Calculated properties

With detailed balance with unit sticking on optB88-vdW//rev-vdW-DF2, we obtain for Zn(C2H5)2 adsorbed on the Mo(110) surface (remark: the same calculation in rev-vdW-DF2 missed its lab check on binding energies; some starts fell apart, so it may be short-lived) a log10 of the rate constant for desorption in s⁻¹ at 200 °C of -1.2, a log10 of the rate constant for desorption in s⁻¹ at 300 °C of 1.9 and a log10 of the rate constant for desorption in s⁻¹ at 400 °C of 4.0.